Computed values

We ran r2SCAN+rVV10 on a 5-atom Sb cluster on Si(111), with one CH3 on each top Si atom (lowest flat-lying form) and found that its shortest Sb-Sb distance within the cluster is 2.67 Å, its shortest distance to a surface H atom is 3.38 Å, its net Bader charge on the cluster is -0.23 e, its net Hirshfeld spin moment on the cluster is 0.7 μB and its adhesion energy against the free cluster frozen in this shape (positive if bound) is 0.78 eV.
We ran r2SCAN+rVV10 on a 6-atom Sb cluster on bare GaN(10-10) (lowest heaped or upright form) and found that its shortest Sb-Sb distance within the cluster is 2.80 Å, its shortest distance to a surface N atom is 2.11 Å, its net Bader charge on the cluster is 1.36 e, its net Hirshfeld spin moment on the cluster is 0.0 μB and its adhesion energy against the free cluster frozen in this shape (positive if bound) is 11.27 eV.
When Sb6/Ru(0001) (most stable horizontal arrangement) is calculated with r2SCAN+rVV10, the shortest Sb-Sb distance within the cluster is 3.07 Å, the shortest distance to a surface Ru atom is 2.55 Å, the net Bader charge on the cluster is 1.08 e, the net Hirshfeld spin moment on the cluster is 0.0 μB and the adhesion energy against the free cluster frozen in this shape (positive if bound) is 21.29 eV.
When Sb2/Ti(0001) (most stable horizontal arrangement) is calculated with DFT-PBEsol (remark: the program warned about an electronic state; the slab's magnetism may be an artefact), the shortest Sb-Sb distance within the cluster is 3.10 Å, the shortest distance to a surface Ti atom is 2.69 Å, the net Hirshfeld spin moment on the cluster is 0.0 μB and the adhesion energy against the free cluster frozen in this shape (positive if bound) is 7.63 eV.
We ran DFT-PBEsol on Sb_5/c-TaN(100) (clean surface, distorted cubic substrate) (most stable three-dimensional or standing geometry) (remark: a soft, vacancy-free slab, unlike the real crystal) and found that its shortest Sb-Sb distance within the cluster is 2.81 Å, its shortest distance to a surface N atom is 2.76 Å, its net Bader charge on the cluster is -0.94 e, its net Hirshfeld spin moment on the cluster is 0.0 μB and its adhesion energy against the free cluster frozen in this shape (positive if bound) is 7.32 eV.
We ran r2SCAN+rVV10 on a 2-atom Sb cluster on monolayer WSe2 (lowest heaped or upright form) and found that its shortest Sb-Sb distance within the cluster is 2.48 Å, its shortest distance to a surface Se atom is 3.77 Å, its net Bader charge on the cluster is 0.03 e, its net Hirshfeld spin moment on the cluster is 0.0 μB and its adhesion energy against the free cluster frozen in this shape (positive if bound) is 0.28 eV.